## reaction [Mn(H2O)6]²⁺ + C6H4O2²⁻ ⇌ [Mn(C6H4O2)(H2O)4] + 2 H2O in aqueous solution, ligand, in any protonation state: catecholate
PBE0-D3(BJ)/SMD//B3LYP-D4 with 12 explicit outer waters results
remark: the same calculation in ωB97M-V/SMD missed its lab check; the method's mean absolute error on like measurements is 2.2 log units
log10 of the stability constant at 25 °C: 12.5

## reaction of [In(NH3)(H2O)5]³⁺ with NH3 in water to yield [In(NH3)2(H2O)4]³⁺ and H2O
DLPNO-CCSD(T)/CBS//B3LYP-D4 plus ωB97M-V/SMD solvation with no outer waters results
remark: the same calculation in ωB97M-V/SMD missed its lab check; the method's mean absolute error on like measurements is 9.5 log units
log10 of the stability constant at 25 °C: 6.2

## the aqueous equilibrium [Cu(H2O)4]⁺ + C3H6NO3⁻ ⇌ [Cu(C3H6NO3)(H2O)2] + 2 H2O, ligand, in any protonation state: L-serinate
PBE0-D3(BJ)/SMD//B3LYP-D4 with no outer waters results
remark: the same calculation in ωB97M-V/SMD missed its lab check; the method's mean absolute error on like measurements is 8.8 log units; a structure keeps a stray imaginary mode
log10 of the stability constant at 25 °C: 10.3

## reaction of [Ni(H2O)6]²⁺ with C2H6O2 in water to give [Ni(C2H6O2)(H2O)4]²⁺ and 2 H2O, ligand, in any protonation state: ethylene glycol
r²SCAN-D4/SMD//B3LYP-D4 with 12 explicit outer waters results
remark: the same calculation in ωB97M-V/SMD missed its lab check; the method's mean absolute error on like measurements is 1.9 log units
log10 of the stability constant at 25 °C: 2.0